{"formula": "reaction Rh(C2H4)2Cp(g) + 20 O3(g) → Rh(s) + 9 CO2(g) + 9/2 H2(g) + 20 O2(g) + 2 H2O(g)", "xc": "CCSD(T) with measured sublimation enthalpies", "heat of reaction at 298 K (ΔH) [eV]": -73.85}